Computed values

ScSe5 (Cmcm), (021) surface, ending in half a plane of Se over Se by r2SCAN+rVV10 -> surface energy γ 0.33 J/m²
triclinic RbCON4H(001) surface (P-1, no. 2), outermost layer O, subsurface C by r2SCAN meta-GGA -> surface energy γ 0.10 J/m²